Computed values

Co(0001) bearing 1.2 terrace F per nm², etch step *Co + *F → CoF(g) (the Co is an adatom, and takes F from the terrace), 0.84 nm² cell | r2SCAN+rVV10 | Co-F separation at the saddle point (bond formed in the reaction) 2.28 Å | Co–F separation at the saddle point (shortest of 3 bonds broken in the reaction) 2.15 Å | Co–F separation at the saddle point (longest of 3 bonds broken in the reaction) 4.01 Å | lower bound for the TS imaginary mode (magnitude) 62 cm-1